Calculated properties

| crystal | system | functional | remark | result |
|---|---|---|---|---|
| wurtzite Al0.67Sc0.33N with Y on 8.33% of the cation sites | (0001) film at -2% biaxial strain, one quasi-random Al28Sc16Y4N48 cell, uniform polarization reversal through the layered hexagonal structure | DFT (r2SCAN) | not checked against measurements | switching barrier E_b 367.2 meV per formula unit; energy of the switched state relative to the initial state, with the dopant sites unchanged 6.0 meV per formula unit |
| o-HfO2:Ce (Pca2₁, 6.25% of cations) with the dopants filling successive neighbouring cation planes stacked along [010] | stress-free, Hf30Ce2O64 cell, uniform polarization reversal through the tetragonal structure | DFT (PBEsol) | not checked against measurements | switching barrier E_b 67.4 meV per formula unit; energy of the switched state relative to the initial state, with the dopant sites unchanged -0.1 meV per formula unit; P_s = ΔP/2 along the c axis 52.0 μC/cm² |
| AlN (wurtzite), Lu content 41.7% of cation sites | stress-free, one quasi-random Al28Lu20N48 cell, uniform polarization reversal through the layered hexagonal structure | DFT (LDA) | not checked against measurements | switching barrier E_b 93.8 meV per formula unit; energy of the switched state relative to the initial state, with the dopant sites unchanged -5.7 meV per formula unit; P_s = ΔP/2 along the c axis 102.8 μC/cm² |
| AlN (wurtzite), In content 16.7% of cation sites | (0001) film at +3% biaxial strain, one quasi-random Al40In8N48 cell, lowest unconstrained path found for polarization reversal in 48 formula units | DFT (PBEsol) | not checked against measurements | switching barrier E_b 77.0 meV per formula unit |
| AlN (wurtzite), Lu content 50% of cation sites | stress-free, one quasi-random Al24Lu24N48 cell, uniform polarization reversal through the layered hexagonal structure | r2SCAN+rVV10 | not checked against measurements | switching barrier E_b 109.7 meV per formula unit; energy of the switched state relative to the initial state, with the dopant sites unchanged 5.4 meV per formula unit; P_s = ΔP/2 along the c axis 90.1 μC/cm² |
| Pca21-phase ZrO2 doped with 6.25% Y and 3.12% Ti (cation-site basis) and containing 1.56% compensating O vacancies (O-site basis) | stress-free, one quasi-random Zr29Y2TiO63 cell, uniform polarization reversal with the polar and spacer layers swapping roles | HSE06 on r2SCAN+rVV10 geometries | not checked against measurements | switching barrier E_b 22.2 meV per formula unit |
| Fe-doped polar orthorhombic ZrO2 (Pca2₁) with Fe on 6.25% of cation sites and charge-compensating vacancies on 1.56% of O sites | stress-free, one quasi-random Zr30Fe2O63 cell, lowest unconstrained path found for polarization reversal in 32 formula units | DFT (r2SCAN) | not checked against measurements | switching barrier E_b 26.9 meV per formula unit |
| GaN (wurtzite), Sc content 50% of cation sites | (0001) film at +3% biaxial strain, one quasi-random Ga24Sc24N48 cell, uniform polarization reversal through the layered hexagonal structure | DFT (r2SCAN) | not checked against measurements | switching barrier E_b 72.2 meV per formula unit; energy of the switched state relative to the initial state, with the dopant sites unchanged 2.2 meV per formula unit |
| Mg-doped polar orthorhombic Hf0.5Zr0.5O2 (Pca2₁) with Mg on 3.12% of cation sites and charge-compensating vacancies on 1.56% of O sites | (001) film at -3% biaxial strain, one quasi-random Zr16Hf15MgO63 cell, lowest unconstrained path found for polarization reversal in 32 formula units | DFT (PBEsol) | not checked against measurements; the path passes a structure below both polar states | switching barrier E_b 25.3 meV per formula unit |
| o-ZrO2:Ce (Pca2₁, 12.5% of cations) with the dopants filling successive neighbouring cation planes stacked along [010] | stress-free, Zr28Ce4O64 cell, uniform polarization reversal with oxygen crossing the cation planes, through Pbcm | DFT (r2SCAN) | not checked against measurements | switching barrier E_b 142.8 meV per formula unit; energy of the switched state relative to the initial state, with the dopant sites unchanged -0.2 meV per formula unit; P_s = ΔP/2 along the c axis 73.4 μC/cm² |
| wurtzite GaN with Sc on 16.7% of the cation sites, with the dopants confined to every second basal plane | stress-free, Ga40Sc8N48 cell, uniform polarization reversal through the layered hexagonal structure | HSE06 on r2SCAN+rVV10 geometries | not checked against measurements | switching barrier E_b 350.6 meV per formula unit |
| polar orthorhombic (Pca21) HfO2 with Lu on 3.12% of the cation sites and Ta on 3.12% of the cation sites | stress-free, one quasi-random Hf30LuTaO64 cell, uniform polarization reversal with the polar and spacer layers swapping roles | HSE06 on r2SCAN+rVV10 geometries | not checked against measurements; may be too low, as this method's own top may lie elsewhere; another path to the same state is lower | switching barrier E_b 42.4 meV per formula unit |
| Zn-Zr co-doped wurtzite GaN with 4.17% Zn and 4.17% Zr on the cation sites | stress-free, one quasi-random Ga44Zn2Zr2N48 cell, lowest unconstrained path found for polarization reversal in 48 formula units | DFT (LDA) | not checked against measurements | switching barrier E_b 116.9 meV per formula unit |
| polar orthorhombic HfO2 with both Sn substitution (6.25% of cation sites) and uncompensated O-site vacancies (1.56% of O sites) | stress-free, one quasi-random Hf30Sn2O63 cell, uniform polarization reversal through the tetragonal structure | r2SCAN+rVV10 | not checked against measurements; the tetragonal structure is distorted | switching barrier E_b 73.6 meV per formula unit; energy of the switched state relative to the initial state, with the dopant sites unchanged 29.3 meV per formula unit; P_s = ΔP/2 along the c axis 49.1 μC/cm² |
| Y-doped polar orthorhombic Hf0.5Zr0.5O2 (Pca2₁) with Y on 6.25% of cation sites and charge-compensating vacancies on 1.56% of O sites | (001) film at +2% biaxial strain, one quasi-random Hf15Zr15Y2O63 cell, uniform polarization reversal through the tetragonal structure | DFT (LDA) | not checked against measurements; the tetragonal structure is no minimum here, so the path may pass by others | switching barrier E_b 45.7 meV per formula unit; energy of the switched state relative to the initial state, with the dopant sites unchanged 13.4 meV per formula unit; P_s = ΔP/2 along the c axis 46.1 μC/cm² |
| polar orthorhombic Hf0.5Zr0.5O2 (space group 29) with a cation-site Ce fraction of 6.25% | (001) film at 0% biaxial strain, one quasi-random Hf15Zr15Ce2O64 cell, lowest unconstrained path found for polarization reversal in 32 formula units | r2SCAN+rVV10 | not checked against measurements | switching barrier E_b 38.8 meV per formula unit |
| wurtzite GaN with Gd on 8.33% of the cation sites | (0001) film at +2% biaxial strain, one quasi-random Ga44Gd4N48 cell, uniform polarization reversal through the layered hexagonal structure | DFT (LDA) | not checked against measurements | switching barrier E_b 417.5 meV per formula unit; energy of the switched state relative to the initial state, with the dopant sites unchanged 0.4 meV per formula unit |
| polar orthorhombic (Pca21) HfO2 with Y on 3.12% of the cation sites and Nb on 3.12% of the cation sites | stress-free, one quasi-random Hf30YNbO64 cell, uniform polarization reversal with oxygen crossing the cation planes, through Pbcm | r2SCAN+rVV10 | not checked against measurements | switching barrier E_b 162.5 meV per formula unit; energy of the switched state relative to the initial state, with the dopant sites unchanged 0.4 meV per formula unit; P_s = ΔP/2 along the c axis 68.0 μC/cm² |
| polar orthorhombic (Pca21) HfO2 with In on 6.25% of the cation sites and Nb on 6.25% of the cation sites | stress-free, one quasi-random Hf28In2Nb2O64 cell, uniform polarization reversal with oxygen crossing the cation planes, through Pbcm | HSE06 on r2SCAN+rVV10 geometries | not checked against measurements | switching barrier E_b 186.0 meV per formula unit |
| wurtzite Al0.67Sc0.33N with Ga on 8.33% of the cation sites | (0001) film at 0% biaxial strain, one quasi-random Al28Sc16Ga4N48 cell, uniform polarization reversal through the layered hexagonal structure | DFT (LDA) | not checked against measurements | switching barrier E_b 198.8 meV per formula unit; energy of the switched state relative to the initial state, with the dopant sites unchanged 2.3 meV per formula unit |
| polar orthorhombic (Pca21) Hf0.5Zr0.5O2 with Lu on 3.12% of the cation sites and Ta on 3.12% of the cation sites | stress-free, one quasi-random Hf15Zr15LuTaO64 cell, lowest unconstrained path found for polarization reversal in 32 formula units | HSE06 on r2SCAN+rVV10 geometries | not checked against measurements | switching barrier E_b 52.7 meV per formula unit |
| GaN (wurtzite), La content 8.33% of cation sites | stress-free, one quasi-random Ga44La4N48 cell, uniform polarization reversal through the layered hexagonal structure | DFT (r2SCAN) | not checked against measurements | switching barrier E_b 438.1 meV per formula unit; energy of the switched state relative to the initial state, with the dopant sites unchanged 1.2 meV per formula unit; P_s = ΔP/2 along the c axis 125.8 μC/cm² |
| ZnO (wurtzite), Ca content 8.33% of cation sites | stress-free, one quasi-random Zn44Ca4O48 cell, lowest unconstrained path found for polarization reversal in 48 formula units | HSE06 on r2SCAN+rVV10 geometries | not checked against measurements | switching barrier E_b 47.5 meV per formula unit |
| AlN (wurtzite), In content 16.7% of cation sites | stress-free, one quasi-random Al40In8N48 cell, lowest unconstrained path found for polarization reversal in 48 formula units | DFT (LDA) | not checked against measurements | switching barrier E_b 95.0 meV per formula unit |
| B4-type AlN with 8.33% of its cation sites occupied by La, columnar dopant ordering along the c axis | stress-free, Al44La4N48 cell, lowest unconstrained path found for polarization reversal in 48 formula units | DFT (PBEsol) | not checked against measurements | switching barrier E_b 75.2 meV per formula unit |
| polar orthorhombic Hf0.5Zr0.5O2 (space group 29) with a cation-site Ti fraction of 6.25% | (001) film at -3% biaxial strain, one quasi-random Hf15Zr15Ti2O64 cell, uniform polarization reversal with the polar and spacer layers swapping roles | HSE06 on r2SCAN+rVV10 geometries | not checked against measurements | switching barrier E_b 66.2 meV per formula unit |
| Ga0.75Sc0.25N (wurtzite), Y content 12.5% of cation sites | stress-free, one quasi-random Ga30Sc12Y6N48 cell, uniform polarization reversal through the layered hexagonal structure | DFT (PBEsol) | not checked against measurements | switching barrier E_b 167.0 meV per formula unit; energy of the switched state relative to the initial state, with the dopant sites unchanged 3.1 meV per formula unit |
| GaN (wurtzite), Y content 50% of cation sites | stress-free, one quasi-random Ga24Y24N48 cell, lowest unconstrained path found for polarization reversal in 48 formula units | DFT (PBEsol) | not checked against measurements | switching barrier E_b 36.5 meV per formula unit |
| Al0.67Sc0.33N (wurtzite), Gd content 8.33% of cation sites | stress-free, one quasi-random Al28Sc16Gd4N48 cell, lowest unconstrained path found for polarization reversal in 48 formula units | DFT (r2SCAN) | not checked against measurements | switching barrier E_b 61.5 meV per formula unit |
| polar orthorhombic (Pca21) HfO2 with Al on 6.25% of the cation sites, Y on 6.25% of the cation sites and compensating vacancies on 3.12% of the O sites | stress-free, one quasi-random Hf28Al2Y2O62 cell, uniform polarization reversal with the polar and spacer layers swapping roles | DFT (PBEsol) | not checked against measurements; the polar phase is strongly distorted | switching barrier E_b 33.3 meV per formula unit; energy of the switched state relative to the initial state, with the dopant sites unchanged 25.8 meV per formula unit; P_s = ΔP/2 along the c axis 34.5 μC/cm² |
| wurtzite AlN with Y on 16.7% of the cation sites | (0001) film at +3% biaxial strain, one quasi-random Al40Y8N48 cell, lowest unconstrained path found for polarization reversal in 48 formula units | DFT (r2SCAN) | not checked against measurements | switching barrier E_b 51.6 meV per formula unit |
| Sr-doped polar orthorhombic ZrO2 (Pca2₁) with Sr on 3.12% of cation sites and charge-compensating vacancies on 1.56% of O sites | (001) film at -3% biaxial strain, one quasi-random Zr31SrO63 cell, lowest unconstrained path found for polarization reversal in 32 formula units | DFT (LDA) | not checked against measurements; the path passes a structure below both polar states | switching barrier E_b 23.1 meV per formula unit |